First-principles data

Task: estimate the PBE0-D3(BJ)//ωB97X-D3(BJ) result for the electron-impact fragmentation of CaCl₂ gas into the cation CaCl⁺ and the atomic anion Cl⁻ (remark: not checked against measurements).
Answer: thermochemical reaction threshold ΔE(0 K) 7.32 eV

Q: What does r2SCAN-D4//ωB97X-D3(BJ) give for the gas-phase dissociative electron attachment e⁻ + SiF3(OCH2CF3) → SiF2(OCH2CF3) + F⁻ (remark: not checked against measurements)?
A: The thermochemical reaction threshold ΔE(0 K) is 3.54 eV.

Task: estimate the B2GP-PLYP-D3(BJ)//ωB97X-D3(BJ) result for the gas-phase dissociative electron attachment e⁻ + WCp(NO) → WCp + NO⁻ (remark: not checked against measurements; a ground state's spin is unsure; a structure keeps a stray imaginary mode).
Answer: thermochemical reaction threshold ΔE(0 K) 3.62 eV

Q: What does B2GP-PLYP-D3(BJ)//ωB97X-D3(BJ) give for the gas-phase dissociative ionization e⁻ + Ta(NtBu)Cl → TaCl + NtBu⁺ (rearranged) + 2 e⁻ (remark: not checked against measurements; includes a large, rough spin-orbit shift; a ground state's spin is unsure; spin-contaminated)?
A: The thermochemical reaction threshold ΔE(0 K) is 12.30 eV.

Q: What does CCSD(T)//ωB97X-D3(BJ) give for the reaction Ge(O)H(g) + e⁻ → GeH⁺(g) + O(g) + 2e⁻ (remark: not checked against measurements)?
A: The thermochemical reaction threshold ΔE(0 K) is 12.34 eV.

Task: estimate the PBE0-D3(BJ)//ωB97X-D3(BJ) result for the gas-phase dissociative electron attachment e⁻ + Mn(EtCp)2 → Mn(EtCp)⁻ + EtCp (remark: not checked against measurements; a ground state's spin is unsure).
Answer: thermochemical reaction threshold ΔE(0 K) 2.01 eV

Task: estimate the CCSD(T)//ωB97X-D3(BJ) result for the gas-phase dissociative electron attachment e⁻ + PbBr3 → PbBr2 + Br⁻ (remark: not checked against measurements).
Answer: thermochemical reaction threshold ΔE(0 K) -2.52 eV

Task: estimate the ωB97M-V//ωB97X-D3(BJ) result for the gas-phase dissociative electron attachment e⁻ + CHCl2Br → CHCl2 + Br⁻ (remark: not checked against measurements).
Answer: thermochemical reaction threshold ΔE(0 K) -0.79 eV

Q: What does r2SCAN-D4//ωB97X-D3(BJ) give for the gas-phase dissociative ionization e⁻ + TeCl(NH2) → TeCl + NH2⁺ + 2 e⁻ (remark: not checked against measurements)?
A: The thermochemical reaction threshold ΔE(0 K) is 13.31 eV.

Q: What does ωB97M-V//ωB97X-D3(BJ) give for the gas-phase dissociative ionization e⁻ + NEtMe2 → NEtMe + CH3⁺ + 2 e⁻ (parent molecule: ethyldimethylamine)?
A: The thermochemical reaction threshold ΔE(0 K) is 12.97 eV.

Q: What does CCSD(T)//ωB97X-D3(BJ) give for the gas-phase dissociative ionization e⁻ + SbO2Br → SbOBr⁺ + O + 2 e⁻ (remark: not checked against measurements)?
A: The thermochemical reaction threshold ΔE(0 K) is 12.26 eV.

Q: What does CCSD(T)//ωB97X-D3(BJ) give for electron-attachment-induced SH loss from gas-phase SiH₂(SH) giving SiH₂⁻ (remark: not checked against measurements)?
A: The thermochemical reaction threshold ΔE(0 K) is 1.73 eV.

Task: estimate the CCSD(T)//ωB97X-D3(BJ) result for F⁺ fragment ion production via e⁻ + BHF₂ → BHF + F⁺ + 2e⁻ in the gas phase (remark: not checked against measurements).
Answer: thermochemical reaction threshold ΔE(0 K) 24.74 eV

Task: estimate the B2GP-PLYP-D3(BJ)//ωB97X-D3(BJ) result for the gas-phase electron-impact dissociative ionization Zr(GeH₃)Cl₃ + e⁻ → GeH₃⁺ + ZrCl₃ + 2e⁻ (remark: not checked against measurements).
Answer: thermochemical reaction threshold ΔE(0 K) 10.38 eV

Q: What does r2SCAN-D4//ωB97X-D3(BJ) give for e + Co(CO)(NO)(OH₂) → H₂O + Co(CO)(NO)+ + 2e (dissociative ionization, gas phase) (remark: not checked against measurements)?
A: The thermochemical reaction threshold ΔE(0 K) is 8.71 eV.

Q: What does PBE0-D3(BJ)//ωB97X-D3(BJ) give for the gas-phase ion-pair formation e⁻ + BMe2Cl → BMeCl⁺ + CH3⁻ + e⁻ (remark: not checked against measurements)?
A: The thermochemical reaction threshold ΔE(0 K) is 11.19 eV.

Q: What does r2SCAN-D4//ωB97X-D3(BJ) give for electron-attachment-induced SiCl₃ loss from gas-phase Ta(SiCl₃)Cl₄ giving TaCl₄⁻ (remark: not checked against measurements; a ground state's spin is unsure)?
A: The thermochemical reaction threshold ΔE(0 K) is 0.16 eV.

Task: estimate the PBE0-D3(BJ)//ωB97X-D3(BJ) result for Cl⁺ fragment ion production via e⁻ + SiClBrI → SiBrI + Cl⁺ + 2e⁻ in the gas phase (remark: not checked against measurements).
Answer: thermochemical reaction threshold ΔE(0 K) 16.03 eV

Q: What does r2SCAN-D4//ωB97X-D3(BJ) give for the gas-phase dissociative ionization e⁻ + SiH2(tBu) → SiH(tBu) + H⁺ + 2 e⁻ (remark: not checked against measurements)?
A: The thermochemical reaction threshold ΔE(0 K) is 16.68 eV.

Task: estimate the ωB97M-V//ωB97X-D3(BJ) result for the gas-phase dissociative ionization e⁻ + CpH → C5H5⁺ (SMILES [C]1=CCC=C1) + H + 2 e⁻ (parent molecule: cyclopentadiene).
Answer: thermochemical reaction threshold ΔE(0 K) 12.95 eV

Q: What does r2SCAN-D4//ωB97X-D3(BJ) give for e + IrH(CO)₂ → CO + IrH(CO)+ + 2e (dissociative ionization, gas phase) (remark: not checked against measurements)?
A: The thermochemical reaction threshold ΔE(0 K) is 10.75 eV.

Task: estimate the ωB97M-V//ωB97X-D3(BJ) result for the gas-phase dissociative ionization e⁻ + AlCl3(thf) → AlCl3 + THF⁺ + 2 e⁻ (thf: tetrahydrofuran) (remark: not checked against measurements).
Answer: thermochemical reaction threshold ΔE(0 K) 10.83 eV

Q: What does ωB97M-V//ωB97X-D3(BJ) give for the MoBr⁻ + CO⁺ ion-pair channel of gas-phase MoBr(CO) under electron impact (remark: not checked against measurements)?
A: The thermochemical reaction threshold ΔE(0 K) is 14.28 eV.

Task: estimate the B2GP-PLYP-D3(BJ)//ωB97X-D3(BJ) result for the gas-phase ion-pair formation e⁻ + RhCp(CO)(SMe2) → Rh(CO)(SMe2)⁺ + Cp⁻ + e⁻ (remark: not checked against measurements; a ground state's spin is unsure).
Answer: thermochemical reaction threshold ΔE(0 K) 8.68 eV

Task: estimate the CCSD(T)//ωB97X-D3(BJ) result for the gas-phase dissociative ionization e⁻ + HNMe2 → NHMe⁺ (rearranged) + CH3 + 2 e⁻ (parent molecule: dimethylamine).
Answer: thermochemical reaction threshold ΔE(0 K) 9.36 eV

Q: What does B2GP-PLYP-D3(BJ)//ωB97X-D3(BJ) give for the gas-phase dissociative ionization e⁻ + ZnEt2(NMe3) → ZnEt(NMe3)⁺ + C2H5 + 2 e⁻ (remark: not checked against measurements)?
A: The thermochemical reaction threshold ΔE(0 K) is 7.40 eV.

Q: What does CCSD(T)//ωB97X-D3(BJ) give for electron-attachment-induced SiH₃ loss from gas-phase Si(SiH₃)Cl₂ giving SiCl₂⁻ (remark: not checked against measurements)?
A: The thermochemical reaction threshold ΔE(0 K) is 0.33 eV.

Task: estimate the ωB97M-V//ωB97X-D3(BJ) result for the gas-phase dissociative ionization e⁻ + AlH2(NEtMe2) → AlH(NEtMe2) + H⁺ + 2 e⁻ (remark: not checked against measurements).
Answer: thermochemical reaction threshold ΔE(0 K) 15.80 eV

Task: estimate the PBE0-D3(BJ)//ωB97X-D3(BJ) result for ion-pair production in the gas phase (e + Ta(NH₂)₂ → Ta(NH₂)⁺ + NH₂⁻ + e) (remark: not checked against measurements; a ground state's spin is unsure).
Answer: thermochemical reaction threshold ΔE(0 K) 10.54 eV

Q: What does r2SCAN-D4//ωB97X-D3(BJ) give for the gas-phase ion-pair formation e⁻ + SiFClI2 → SiFClI⁺ + I⁻ + e⁻ (remark: not checked against measurements)?
A: The thermochemical reaction threshold ΔE(0 K) is 7.91 eV.

Q: What does B2GP-PLYP-D3(BJ)//ωB97X-D3(BJ) give for the gas-phase dissociative electron attachment e⁻ + Te(OH)2 → Te(OH) + OH⁻ (remark: not checked against measurements)?
A: The thermochemical reaction threshold ΔE(0 K) is 1.07 eV.

Task: estimate the PBE0-D3(BJ)//ωB97X-D3(BJ) result for the gas-phase dissociative electron attachment e⁻ + Ta(NMe2)2 → Ta(NMe2) + NMe2⁻ (remark: not checked against measurements).
Answer: thermochemical reaction threshold ΔE(0 K) 3.44 eV